Calculated properties

## Y3NiAl3Ge2 (#157), Si on the Ge site, substituted fraction x = 1/6
AM05 results
DOS near E_F (about ±0.4 eV): 0.448 states/eV per atom

## YTi2Al4(100) (#139), slab thickness = 3.4 Å
HISS results
DOS near E_F (about ±0.2 eV): 0.672 states/eV per atom